formula; symmetry; case; functional; result
trigonal VSn4Te10; P-3m1; -3% [11-20] uniaxial strain, lateral dimensions fixed; HISS; magnetic moment per atom 0.1 μB per atom
monoclinic ordered Hf0.8Ti0.2S0.2Se1.8; Cm; -; B3PW91; calculated minimum direct band gap 1.326 eV